Computed values

crystal	space group	case	functional	remark	result	experiment
CNTi4	C2/m, no. 12	(100)-oriented surface, film thickness 8.9 Å	MACE-MPA-0 (machine-learned potential)	-	surface energy 2.0 J/m²	-
ordered W0.5Mo0.5O3	P4mm, no. 99	F dopant on an O site (next to 1 Mo), 1 out of 24	DFT (PBEsol)	-	lattice constant a 5.323 Å; lattice constant c 3.917 Å; mean distance from the doped site to its nearest neighbour 1.977 Å; change in volume per atom -0.477 %	-
Au3In	Pmmn, no. 59	(100)-oriented surface, film thickness 7.1 Å	DFT (PBEsol)	-	surface energy 0.8 J/m²	-
molybdic anhydride-II	-	freestanding sheet, layer number N = 1	rev-vdW-DF2	-	electron affinity 7.0 eV	MoO3 (Pnma): electron affinity = 6.4 eV
Al2GaP3	Imm2, no. 44	(100)-oriented surface, film thickness 3.9 Å	HSE06@PBE	-	ionization energy 6.4 eV	-
3C-gallium monophosphide	-	(110)-oriented surface, film thickness 9.6 Å	HSE06@PBE	-	calculated band gap 1.6 eV	bulk GaP (zincblende, F-43m): band gap = 2.25 eV (indirect)
AlAs2B	R3m, no. 160	(11-20)-oriented surface, film thickness 7.4 Å	DFT (PBE)	-	electron affinity 4.4 eV	-
ordered AlSe0.5S0.5	-	freestanding sheet	DFT (PBE)	doubtful	hole mass (harmonic mean over directions) 3.321 m_e	-
ordered Cd0.5Zn0.5O	Pmn2_1, no. 31	-	HSE06@PBE	-	calculated band gap 1.6 eV	-
ordered Sc0.4In0.2Ga0.4N	R3m, no. 160	Sn dopant on a Ga site (site 2 of 2), 1 out of 8	r2SCAN meta-GGA	-	substitution energy 2.1 eV	-
MoTaW14	I-42m, no. 121	-	DFT (PBEsol)	-	calculated band gap 0.0 eV	-
Si3Ge3N8	R-3m	-	DFT (PBE)	-	mean electronic relative permittivity 6.103	-
rhombohedral Bi2Se3	R-3m	sheet, 3 layers	r²SCAN+D3(BJ)	-	mean distance to the nearest neighbour 2.896 Å; height between the outermost atoms 26.57 Å; mean spacing of the layers 9.790 Å	-
Al2In2GaP5	Pm	neutral In vacancy (site 4 of 4), 40-atom cell, from the pure elements	DFT (PBE)	-	formation energy 4.0 eV	-
HfPt3S3Te5	-	freestanding sheet	WC	doubtful	work function 4.4 eV	-
Ga2S2Te	I41md	As substituting for Te, 25% As	B3LYP	-	calculated gap between filled and empty levels 1.742 eV; net spin moment of the cell 1 μB; largest spin moment on one atom 0.399 μB	-
pyrite-type copper disulphide	-	Te dopant on a S site, x_Te = 6.25%	DFT (PBE)	-	lattice constant a 5.885 Å; mean distance from the doped site to its nearest neighbour 2.371 Å; change in volume per atom 3.295 %	-
B2NP	P3m1, no. 156	-	PET-OMat-S (machine-learned potential)	-	volume 9 Å³ per atom	-
ordered ZnSe0.8Te0.2	R3m, no. 160	(11-20)-oriented surface, film thickness 4.0 Å	PET-OMat-S (machine-learned potential)	-	surface energy 0.2 J/m²	-
BiSbSeTe2	R3m, no. 160	-	revPBE+D3(BJ)	doubtful: the gap is so narrow that the bands may be crossed or inverted	calculated band gap 0.1 eV	-
As3Br3Sb4	P-1, no. 2	Se dopant on a Br site (next to 6 Sb), 1 out of 9	PBE+D3(BJ)	-	density of states within about 0.4 eV of the Fermi level 0.218 states/eV per atom	-
tetragonal zirconium(IV) oxide	-	(100)-oriented surface, film thickness 9.0 Å	DFT-LDA	doubtful: it includes the strain energy of another functional's geometry	surface energy 1.8 J/m²	ZrO2 (tetragonal, P42/nmc): mean surface energy = 0.9 J/m² (nanostructure, surface enthalpy, nanocrystalline samples, area from XRD crystallite size, oxide melt solution calorimetry)
FeLa2O2S2	C2/m, no. 12	(010)-oriented surface, film thickness 3.9 Å	DFT (PBEsol)	-	surface energy 0.8 J/m²	-
AlSnZr6	Pm-3, no. 200	neutral Zr vacancy, 32-atom cell, chemical potentials of the pure elements	DFT (PBEsol)	-	formation energy 2.0 eV	-